NbAu3 (Pmmn), (201) surface by r²SCAN → electron work function 4.86 eV